Relaxed structures from a DFT study of a Si vacancy near the interface of Al2O3 on Si(001)

They can include metastable forms and reference structures, such as a clean host or a free molecule. Learned potentials proposed many of the starting structures, and made any amorphous part.

A periodic cell (Al54H4O93Si103), relaxed in r2SCAN:
254
Lattice="10.8885 0 0 0 10.8885 0 0.0498 0.3116 31.9149" pbc="T T T"
O 4.135 7.175 0.018
Si 8.275 2.486 0.403
Si 2.809 3.212 0.448
Si 6.03 10.438 0.45
Si 5.161 5.967 0.488
Si 10.73 0.467 0.648
Si 3.159 8.349 0.561
Si 7.791 8.824 0.594
Si 9.392 4.394 1.213
Si 6.84 1.354 1.837
Si 1.486 1.719 1.766
Si 6.815 7.076 1.786
Si 4.167 4.381 1.92
Si 9.53 9.754 1.855
Si 1.664 7.266 1.974
Si 4.317 9.769 2
Si 10.886 3.14 2.927
Si 8.27 5.656 2.946
Si 2.832 0.308 3.129
Si 5.557 2.909 3.121
Si 0.057 8.421 3.176
Si 8.247 0.21 3.305
Si 2.802 5.697 3.278
Si 5.574 8.359 3.328
Si 6.948 4.302 4.431
Si 4.181 1.613 4.544
Si 9.643 1.709 4.452
Si 1.353 4.319 4.505
Si 9.582 6.978 4.468
Si 1.485 9.812 4.505
Si 4.179 7.051 4.648
Si 6.921 9.727 4.666
Si 0.086 0.292 5.833
Si 5.515 0.233 5.937
Si 2.767 2.962 5.862
Si 8.263 2.977 5.873
Si 5.573 5.625 5.877
Si 0.053 5.676 5.898
Si 8.286 8.335 5.932
Si 2.787 8.426 5.924
Si 4.163 4.299 7.226
Si 9.645 9.773 7.222
Si 1.445 1.587 7.262
Si 6.902 1.605 7.263
Si 9.6 4.312 7.279
Si 1.427 7.042 7.266
Si 6.898 6.991 7.286
Si 4.155 9.756 7.302
Si 2.781 0.215 8.648
Si 8.268 0.214 8.611
Si 0.067 2.93 8.635
Si 5.509 2.952 8.613
Si 2.818 5.664 8.605
Si 0.084 8.418 8.622
Si 5.525 8.367 8.637
Si 8.249 5.65 8.662
Si 4.161 1.577 9.974
Si 9.603 1.562 10.029
Si 1.45 4.296 9.971
Si 6.876 4.286 10.008
Si 4.171 6.998 10.014
Si 9.607 7.059 9.984
Si 1.426 9.74 10.034
Si 6.91 9.733 9.983
Si 5.552 0.233 11.313
Si 2.785 2.907 11.338
Si 0.079 5.676 11.309
Si 0.057 0.193 11.425
Si 8.2 2.907 11.388
Si 5.564 5.66 11.396
Si 2.792 8.351 11.369
Si 8.246 8.375 11.39
Si 4.215 9.739 12.633
Si 4.2 4.223 12.665
Si 9.57 4.342 12.655
Si 1.416 6.982 12.737
Si 6.855 1.532 12.8
Si 1.437 1.569 12.762
Si 6.935 7.012 12.811
Si 9.555 9.73 12.814
Si 2.885 0.154 14.031
Si 10.864 2.982 14.014
Si 2.847 5.56 13.975
Si 0.022 8.317 14.131
Si 5.555 8.461 14.069
Si 8.169 0.185 14.241
Si 5.479 2.901 14.155
Si 8.298 5.606 14.193
Si 4.182 7.003 15.234
Si 1.464 4.221 15.33
Si 1.478 9.707 15.338
Si 9.518 1.69 15.487
Si 6.87 4.22 15.533
Si 4.118 1.514 15.559
Si 9.624 6.978 15.647
Si 6.786 9.72 15.696
Si 0.477 0.627 16.378
Si 2.16 2.315 16.566
Si 5.714 5.929 16.631
Si 2.705 8.162 16.601
Si 0.539 5.831 16.726
Si 7.998 8.128 17.001
Si 5.604 0.458 17.105
Si 7.987 2.73 17.059
O 1.591 7.046 17.107
O 6.872 6.941 17.252
O 6.98 1.398 17.512
H 0.152 0.332 17.803
H 4.928 5.38 17.755
O 3.62 8.709 17.801
O 2.146 2.372 18.227
O 0.451 5.057 18.162
O 8.544 8.764 18.369
O 8.359 3.322 18.49
O 5.2 0.383 18.742
Al 1.597 0.85 19.281
Al 0.976 3.634 19.269
O 1.473 10.027 19.271
Al 7.024 0.854 19.44
Al 3.75 8.226 19.459
O 8.781 0.571 19.612
O 5.444 7.564 19.636
O 0.325 2.029 19.715
O 2.413 4.649 19.677
O 5.325 4.698 19.836
Al 1.129 6.049 19.76
O 7.913 5.547 19.897
Al 8.651 9.577 19.945
O 2.245 7.461 19.983
Al 6.249 6.09 20.104
O 10.683 7.219 20.093
Al 7.715 3.721 20.189
O 6.607 2.288 20.325
O 6.918 10.111 20.308
Al 4.41 0.202 20.445
Al 0.859 8.773 20.361
O 2.862 1.042 20.521
O 0.093 4.727 20.504
Al 3.847 4.403 20.625
Al 9.828 1.524 20.669
Al 9.164 6.525 20.746
O 4.283 9.384 20.687
O 10.171 9.607 20.818
Al 6.023 8.686 20.975
O 8.102 8.038 21.097
O 9.104 3.063 21.22
O 4.108 2.991 21.657
O 6.136 6.558 21.84
O 5.273 0.694 21.914
Al 2.678 1.969 22.036
O 10.568 0.862 22.098
Al 5.848 2.475 22.096
O 6.952 4.01 22.094
O 3.419 5.483 22.051
O 1.37 9.159 22.14
O 1.469 3.269 22.205
Al 10.523 4.328 22.167
O 9.099 5.608 22.294
Al 10.61 9.954 22.542
O 6.207 9.088 22.74
Al 4.685 6.415 22.803
O 7.391 1.624 22.938
Al 8.19 8.359 22.909
Al 6.686 10.887 22.916
Al 8.344 3.081 23.028
Al 2.18 4.658 23.023
O 0.722 5.603 23.069
Al 7.24 5.517 23.159
O 9.986 8.241 23.208
O 2.043 0.991 23.336
O 3.981 7.891 23.306
O 8.349 10.14 23.253
Al 2.424 8.694 23.436
O 10.093 3.091 23.519
Al 0.294 1.634 23.66
O 5.312 2.709 23.975
O 5.493 5.499 24.032
Al 10.885 6.936 24.006
O 7.643 7.099 24.032
Al 4.979 9.147 24.28
O 10.703 10.748 24.284
O 7.975 4.301 24.384
O 2.946 4.025 24.452
O 5.791 10.777 24.519
O 1.453 7.805 24.64
O 3.237 9.815 24.568
Al 4.714 4.153 24.75
Al 9.082 10.413 24.857
Al 2.181 0.376 25.068
Al 5.088 1.373 25.065
O 0.98 1.916 25.423
O 10.259 6.118 25.426
O 3.452 1.499 25.598
Al 8.874 5.051 25.668
Al 7.373 7.64 25.736
O 5.661 8.234 25.685
O 8.543 8.998 25.746
Al 2.251 3.076 25.913
O 8.559 0.567 26.194
Al 1.878 8.296 26.318
O 1.45 10.1 26.422
O 4.475 4.355 26.514
O 5.843 1.973 26.562
O 1.755 4.856 26.554
O 7.763 6.081 26.57
O 3.375 7.338 26.847
O 9.885 4.254 26.934
Al 0.262 5.646 27.059
Al 3.261 5.57 27.147
Al 7.334 1.332 27.152
O 0.667 7.438 27.318
Al 5.098 8.039 27.44
Al 8.232 9.717 27.41
O 2.82 2.762 27.621
Al 4.668 2.817 27.66
O 7.254 8.261 27.714
Al 0.403 10.839 27.68
Al 9.664 2.961 28.044
O 9.949 9.683 28.028
O 7.949 2.636 28.11
O 7.037 10.864 28.217
O 10.577 1.474 28.329
O 5.653 6.54 28.347
Al 7.592 6.584 28.308
O 4.643 9.381 28.388
Al 10.586 8.09 28.67
O 4.427 1.314 28.823
Al 2.687 1.582 28.899
O 5.542 3.743 28.934
O 3.262 5.248 28.939
O 1.777 10.955 28.881
O 0.448 5.345 28.996
O 9.3 6.965 28.995
Al 5.423 10.723 29.092
O 7.912 5.128 29.363
Al 4.972 5.355 29.429
Al 7.207 3.546 29.46
O 9.89 3.447 29.739
Al 1.821 4.528 29.757
O 1.638 2.666 29.904
Al 9.693 5.351 29.922
O 0.63 8.54 30.007
Al 10.866 2 30.119
Al 1.447 9.965 30.321
O 5.718 10.85 30.816
O 0.405 0.396 31.015
O 7.406 2.864 31.014
O 5.556 5.518 31.039
H 8.258 8.761 31.127
O 2.754 9.733 31.392
O 2.114 4.673 31.479
H 3.796 2.672 31.56
O 9.86 5.469 31.738
O 9.731 1.909 31.861

A periodic cell (Al54H4O93Si103, charge -1, net moment 1 μB), relaxed in r2SCAN:
254
Lattice="10.8885 0 0 0 10.8885 0 0.0498 0.3116 31.9149" pbc="T T T"
O 4.088 7.145 0.071
Si 8.292 2.502 0.443
Si 2.817 3.202 0.478
Si 5.141 5.965 0.521
Si 6.027 10.457 0.484
Si 7.788 8.843 0.622
Si 10.731 0.459 0.681
Si 3.094 8.307 0.659
Si 9.416 4.412 1.235
Si 6.858 1.358 1.848
Si 1.495 1.707 1.793
Si 1.486 7.085 1.85
Si 6.811 7.081 1.8
Si 9.538 9.742 1.893
Si 4.16 4.376 1.955
Si 4.318 9.752 1.972
Si 0.014 3.147 2.944
Si 8.282 5.675 2.959
Si 2.853 0.289 3.141
Si 5.567 2.907 3.136
Si 0.096 8.396 3.173
Si 8.255 0.214 3.325
Si 2.769 5.719 3.268
Si 5.567 8.368 3.338
Si 6.956 4.312 4.437
Si 9.651 1.716 4.465
Si 1.375 4.321 4.517
Si 9.59 7.004 4.476
Si 1.469 9.803 4.501
Si 4.184 1.611 4.553
Si 4.159 7.036 4.631
Si 6.92 9.725 4.676
Si 0.103 0.298 5.84
Si 5.52 0.234 5.949
Si 2.775 2.961 5.878
Si 8.268 2.986 5.882
Si 5.573 5.641 5.873
Si 0.055 5.679 5.899
Si 8.289 8.342 5.948
Si 2.789 8.429 5.92
Si 4.173 4.306 7.23
Si 9.653 9.783 7.229
Si 1.448 1.591 7.277
Si 6.907 1.61 7.271
Si 9.606 4.321 7.289
Si 1.432 7.046 7.266
Si 6.898 6.995 7.293
Si 4.153 9.754 7.305
Si 8.274 0.22 8.62
Si 0.073 2.938 8.645
Si 5.515 2.959 8.621
Si 2.821 5.669 8.609
Si 0.089 8.422 8.627
Si 5.526 8.371 8.645
Si 2.785 0.215 8.657
Si 8.251 5.656 8.67
Si 4.164 1.58 9.981
Si 9.607 1.569 10.039
Si 1.453 4.304 9.98
Si 6.88 4.291 10.018
Si 4.172 7.002 10.022
Si 9.611 7.064 9.991
Si 1.429 9.741 10.043
Si 6.912 9.738 9.989
Si 5.556 0.238 11.322
Si 2.788 2.911 11.346
Si 0.084 5.683 11.319
Si 0.06 0.196 11.434
Si 8.204 2.912 11.398
Si 5.566 5.664 11.404
Si 2.794 8.354 11.38
Si 8.249 8.38 11.398
Si 4.218 9.744 12.643
Si 4.201 4.227 12.675
Si 9.574 4.347 12.665
Si 1.417 6.986 12.749
Si 6.858 1.536 12.81
Si 1.439 1.573 12.771
Si 6.937 7.016 12.82
Si 9.557 9.733 12.823
Si 2.887 0.157 14.041
Si 10.866 2.985 14.026
Si 2.849 5.563 13.987
Si 0.023 8.321 14.143
Si 5.556 8.464 14.079
Si 5.481 2.905 14.165
Si 8.3 5.61 14.203
Si 8.171 0.189 14.251
Si 4.184 7.006 15.247
Si 1.466 4.225 15.342
Si 1.48 9.709 15.35
Si 9.52 1.693 15.501
Si 6.872 4.223 15.545
Si 4.119 1.518 15.57
Si 9.625 6.982 15.658
Si 6.788 9.723 15.706
Si 0.482 0.633 16.387
Si 2.162 2.32 16.578
Si 5.716 5.932 16.643
Si 2.704 8.163 16.613
Si 0.538 5.833 16.737
Si 7.998 8.131 17.012
Si 5.602 0.459 17.113
Si 7.986 2.731 17.071
O 1.591 7.046 17.124
O 6.871 6.946 17.269
O 6.978 1.4 17.529
H 0.163 0.344 17.816
H 4.932 5.384 17.768
O 3.612 8.71 17.82
O 2.137 2.376 18.242
O 0.446 5.06 18.176
O 8.541 8.763 18.385
O 8.356 3.32 18.506
O 5.194 0.385 18.753
Al 1.586 0.849 19.29
Al 0.969 3.632 19.279
O 1.461 10.025 19.292
Al 7.016 0.854 19.45
Al 3.738 8.224 19.475
O 8.773 0.569 19.628
O 0.316 2.028 19.73
O 2.404 4.649 19.693
O 5.431 7.56 19.656
Al 1.118 6.046 19.772
O 5.312 4.695 19.853
O 7.902 5.545 19.912
O 2.234 7.458 20.001
Al 8.642 9.575 19.959
Al 6.237 6.085 20.122
O 10.672 7.216 20.11
Al 7.708 3.718 20.202
O 6.598 2.287 20.338
O 6.909 10.108 20.319
Al 0.847 8.77 20.38
Al 4.403 0.203 20.453
O 2.854 1.042 20.53
O 0.084 4.723 20.517
Al 3.836 4.4 20.643
Al 9.82 1.522 20.683
O 4.274 9.386 20.699
Al 9.152 6.524 20.762
O 10.159 9.601 20.837
Al 6.012 8.687 20.989
O 8.089 8.035 21.113
O 9.095 3.061 21.233
O 4.099 2.987 21.672
O 5.265 0.692 21.924
O 6.125 6.55 21.858
O 10.556 0.858 22.113
Al 2.668 1.963 22.051
Al 5.84 2.472 22.112
O 6.943 4.006 22.108
O 3.408 5.479 22.068
O 1.461 3.266 22.217
Al 10.514 4.325 22.18
O 1.356 9.154 22.157
O 9.089 5.604 22.307
Al 10.596 9.949 22.561
Al 4.675 6.41 22.822
O 6.196 9.085 22.753
O 7.382 1.619 22.948
Al 8.179 8.355 22.927
Al 6.675 10.883 22.93
Al 8.335 3.077 23.042
Al 2.17 4.653 23.041
O 0.712 5.598 23.084
Al 7.229 5.511 23.177
O 9.975 8.232 23.225
O 2.031 0.981 23.346
O 3.969 7.888 23.317
O 8.341 10.137 23.264
O 10.085 3.087 23.529
Al 2.411 8.689 23.454
Al 0.285 1.629 23.676
O 5.307 2.703 23.991
O 5.482 5.492 24.048
Al 10.873 6.928 24.028
O 7.629 7.095 24.046
Al 4.964 9.144 24.297
O 10.69 10.742 24.298
O 7.966 4.294 24.397
O 2.939 4.017 24.465
O 5.778 10.773 24.53
O 3.224 9.81 24.582
O 1.442 7.8 24.656
Al 4.704 4.145 24.771
Al 9.066 10.42 24.875
Al 2.166 0.372 25.087
Al 5.079 1.37 25.085
O 0.972 1.916 25.427
O 10.246 6.104 25.442
O 3.441 1.492 25.604
Al 8.864 5.036 25.688
O 5.643 8.226 25.696
Al 7.356 7.632 25.753
O 8.512 9.004 25.755
Al 2.244 3.07 25.934
O 8.541 0.59 26.187
Al 1.865 8.288 26.339
O 1.438 10.095 26.443
O 4.461 4.345 26.531
O 5.829 1.969 26.581
O 1.748 4.847 26.566
O 7.744 6.068 26.575
O 9.874 4.232 26.947
O 3.362 7.331 26.863
Al 0.252 5.629 27.086
Al 7.322 1.328 27.17
Al 3.252 5.562 27.172
O 0.651 7.426 27.323
Al 8.21 9.701 27.429
Al 5.086 8.031 27.46
O 2.809 2.743 27.636
Al 4.656 2.807 27.692
O 7.235 8.242 27.717
Al 0.398 10.818 27.726
O 9.926 9.668 28.025
O 7.934 2.625 28.135
Al 9.652 2.94 28.065
O 7.026 10.851 28.221
Al 7.574 6.563 28.318
O 10.561 1.453 28.354
O 5.632 6.524 28.356
O 4.641 9.379 28.399
Al 10.565 8.078 28.672
O 4.416 1.305 28.84
Al 2.673 1.57 28.928
O 1.776 10.936 28.913
O 5.529 3.737 28.96
O 3.249 5.235 28.956
O 0.441 5.336 29.005
O 9.286 6.946 28.982
Al 5.415 10.716 29.127
O 7.898 5.117 29.369
Al 7.195 3.537 29.493
Al 4.957 5.351 29.462
O 9.883 3.441 29.747
Al 1.808 4.516 29.783
O 1.618 2.656 29.913
Al 9.68 5.339 29.935
O 0.606 8.542 29.996
Al 10.846 1.992 30.162
Al 1.438 9.946 30.365
O 5.732 10.863 30.834
O 0.395 0.385 31.039
O 7.424 2.879 31.047
O 5.551 5.529 31.06
H 8.259 8.786 31.153
O 2.715 9.68 31.447
O 2.118 4.651 31.493
H 3.792 2.656 31.577
O 9.848 5.463 31.731
O 9.749 1.92 31.878

A periodic cell (Al54H4O93Si103, charge -1, net moment 1 μB), relaxed in r2SCAN:
254
Lattice="10.8885 0 0 0 10.8885 0 0.0498 0.3116 31.9149" pbc="T T T"
O 4.017 7.064 0.173
Si 8.423 2.638 0.347
Si 2.774 3.2 0.511
Si 6.044 10.488 0.491
O 9.165 4.089 0.62
Si 5.136 5.928 0.568
Si 10.737 0.473 0.692
Si 7.791 8.846 0.673
Si 2.943 8.147 0.787
Si 6.964 1.474 1.814
Si 1.187 6.774 1.847
Si 6.845 7.045 1.842
Si 1.496 1.691 1.854
Si 10.021 4.78 1.92
Si 9.554 9.753 1.93
Si 4.139 4.356 1.995
Si 4.289 9.697 1.966
Si 2.88 0.263 3.179
Si 5.599 2.925 3.161
Si 0.129 3.045 3.236
Si 8.307 5.771 3.21
Si 0.102 8.36 3.212
Si 8.271 0.251 3.338
Si 2.723 5.691 3.309
Si 5.574 8.356 3.36
Si 6.951 4.323 4.53
Si 1.475 9.777 4.53
Si 4.215 1.609 4.58
Si 9.65 1.664 4.608
Si 4.139 7.027 4.643
Si 1.461 4.311 4.698
Si 9.604 7.104 4.653
Si 6.923 9.745 4.688
Si 0.122 0.254 5.917
Si 5.552 5.65 5.925
Si 5.533 0.239 5.985
Si 2.847 2.934 5.986
Si 8.266 2.988 5.965
Si 0.075 5.698 5.992
Si 2.8 8.424 5.959
Si 8.274 8.417 6.052
Si 1.468 1.573 7.337
Si 6.91 1.607 7.335
Si 4.204 4.311 7.321
Si 6.885 7.013 7.34
Si 1.456 7.059 7.341
Si 4.163 9.756 7.342
Si 9.663 9.801 7.334
Si 9.615 4.328 7.355
Si 2.801 0.207 8.708
Si 8.285 0.242 8.693
Si 0.089 2.935 8.69
Si 5.538 2.961 8.691
Si 2.834 5.673 8.673
Si 8.25 5.674 8.712
Si 0.102 8.421 8.695
Si 5.525 8.381 8.693
Si 4.172 1.584 10.029
Si 1.459 4.305 10.027
Si 9.614 7.069 10.041
Si 6.919 9.743 10.035
Si 9.621 1.588 10.098
Si 6.899 4.303 10.07
Si 4.181 7.012 10.075
Si 1.442 9.747 10.098
Si 5.565 0.244 11.359
Si 2.792 2.913 11.381
Si 8.219 2.929 11.442
Si 0.088 5.688 11.355
Si 5.579 5.676 11.442
Si 2.8 8.357 11.423
Si 8.254 8.389 11.435
Si 0.073 0.209 11.475
Si 4.205 4.237 12.697
Si 9.581 4.363 12.705
Si 4.226 9.749 12.673
Si 6.868 1.548 12.838
Si 1.448 1.585 12.812
Si 1.42 6.994 12.784
Si 6.948 7.026 12.854
Si 9.564 9.744 12.854
Si 10.876 3.002 14.046
Si 2.856 5.574 14.004
Si 2.894 0.161 14.059
Si 5.564 8.472 14.098
Si 5.486 2.917 14.174
Si 8.31 5.629 14.228
Si 0.026 8.328 14.165
Si 8.184 0.206 14.271
Si 4.187 7.02 15.264
Si 1.477 4.239 15.358
Si 1.484 9.713 15.367
Si 9.531 1.715 15.518
Si 6.87 4.244 15.547
Si 4.129 1.529 15.57
Si 9.632 6.994 15.688
Si 6.805 9.729 15.712
Si 0.495 0.647 16.392
Si 2.172 2.329 16.562
Si 2.704 8.17 16.625
Si 5.723 5.952 16.651
Si 0.546 5.841 16.753
Si 8.004 8.144 17.03
Si 5.62 0.465 17.082
Si 7.985 2.761 17.053
O 1.603 7.048 17.171
O 6.874 6.961 17.306
O 6.99 1.417 17.52
H 0.186 0.375 17.831
H 4.934 5.406 17.775
O 3.607 8.739 17.829
O 2.137 2.382 18.235
O 0.446 5.064 18.199
O 8.54 8.781 18.413
O 8.317 3.352 18.501
O 5.219 0.39 18.728
Al 1.597 0.844 19.265
Al 1.029 3.62 19.257
O 1.464 10.021 19.305
Al 7.03 0.897 19.406
Al 3.725 8.255 19.477
O 8.788 0.612 19.623
O 2.467 4.655 19.641
O 5.424 7.591 19.653
O 0.354 2.033 19.77
Al 1.14 6.046 19.752
O 5.396 4.685 19.851
O 7.912 5.599 19.889
O 2.238 7.463 20.016
Al 8.648 9.643 19.955
Al 6.249 6.13 20.083
O 10.673 7.211 20.109
Al 7.649 3.761 20.165
O 6.586 2.292 20.336
O 6.907 10.173 20.328
Al 4.456 0.211 20.407
Al 0.839 8.771 20.376
O 2.906 1.045 20.469
Al 3.885 4.405 20.596
O 0.212 4.686 20.553
Al 9.82 1.574 20.685
Al 9.105 6.633 20.723
O 4.285 9.407 20.702
O 10.159 9.632 20.855
Al 6.024 8.727 20.974
O 8.06 8.104 21.102
O 9.069 3.123 21.193
O 4.128 3.007 21.64
O 6.127 6.559 21.838
O 5.226 0.712 21.941
Al 2.8 1.877 22.032
O 3.403 5.464 22.035
Al 5.847 2.48 22.094
O 6.934 4.03 22.105
Al 10.397 4.446 22.129
O 1.355 9.138 22.136
O 10.498 0.91 22.167
O 1.512 3.109 22.345
O 9.058 5.699 22.267
Al 10.633 9.981 22.58
O 6.221 9.11 22.748
Al 4.663 6.412 22.782
O 7.369 1.64 22.926
Al 8.18 8.42 22.916
Al 6.673 10.904 22.944
Al 8.318 3.096 23.019
Al 2.166 4.617 23.001
O 0.709 5.578 23.041
Al 7.21 5.552 23.146
O 9.965 8.23 23.201
O 2.069 0.868 23.254
O 3.98 7.909 23.263
O 8.364 10.183 23.314
Al 2.397 8.653 23.42
Al 0.448 1.905 23.453
O 10.066 3.221 23.455
O 5.28 2.697 23.984
O 5.476 5.523 24.033
Al 10.866 6.916 23.964
O 7.63 7.144 24.022
Al 4.928 9.148 24.287
O 10.837 10.598 24.336
O 2.966 4.045 24.439
O 7.944 4.32 24.377
O 5.712 10.777 24.512
O 1.446 7.729 24.607
O 3.139 9.706 24.665
Al 4.722 4.161 24.753
Al 9.158 10.497 24.895
Al 1.962 0.315 24.997
Al 4.958 1.352 25.045
O 0.918 2.02 25.258
O 10.248 6.06 25.389
O 3.311 1.428 25.522
Al 8.82 5.068 25.666
Al 7.321 7.694 25.692
O 5.618 8.251 25.689
O 8.43 9.128 25.803
Al 2.263 3.029 25.86
O 8.638 0.856 26.038
Al 1.937 8.323 26.241
O 5.739 1.912 26.545
O 4.478 4.317 26.521
O 1.783 4.819 26.511
O 7.67 6.107 26.483
O 1.413 10.084 26.477
O 3.379 7.312 26.836
Al 0.327 5.668 26.938
Al 7.283 1.295 27.021
O 9.779 4.317 27.07
Al 3.279 5.541 27.154
O 0.712 7.433 27.229
Al 5.053 8.022 27.452
Al 8.177 9.605 27.524
O 2.795 2.684 27.585
Al 4.632 2.781 27.683
O 7.159 8.211 27.76
Al 0.417 10.693 27.799
Al 9.618 2.732 27.87
O 9.894 9.598 28.035
O 7.886 2.563 28.051
O 7.029 10.839 28.124
Al 7.458 6.522 28.218
O 10.58 1.345 28.317
O 5.57 6.47 28.316
O 4.642 9.364 28.417
Al 10.593 7.998 28.581
O 9.303 6.826 28.659
O 4.404 1.282 28.836
Al 2.658 1.517 28.898
O 3.244 5.191 28.94
O 0.512 5.323 28.89
O 5.5 3.7 28.965
O 1.79 10.863 28.97
Al 5.422 10.71 29.122
O 7.847 5.064 29.204
Al 9.647 5.117 29.151
Al 7.174 3.47 29.423
Al 4.936 5.319 29.483
O 9.873 3.374 29.552
Al 1.812 4.47 29.759
O 1.597 2.625 29.856
O 0.554 8.496 29.939
Al 10.84 1.96 30.129
Al 1.393 9.874 30.42
O 5.799 10.878 30.815
O 0.377 0.359 31.041
O 7.513 2.925 30.991
O 5.549 5.554 31.061
H 8.274 8.789 31.199
O 2.042 4.606 31.479
H 3.727 2.649 31.589
O 2.576 9.53 31.568
O 9.83 1.992 31.826
